Simulation summary

ωB97X-D3(BJ) gives the gas-phase ligand exchange Ni(CH2CHCH2)Cp + SiF4 → NiCpF + SiF3CH2CHCH2 a length of the newly formed Ni–F bond in the first product of 1.76 Å, a Ni–F Mayer bond order in the first product (new bond) of 0.82, a Hirshfeld charge of Ni in the first product of 0.34 e, a d(Si–C) of the new bond in the second product of 1.84 Å, a Mayer bond order of the new Si-C bond in the second product of 1.10 and a Hirshfeld (stockholder) charge on the second product's Si atom of 0.58 e.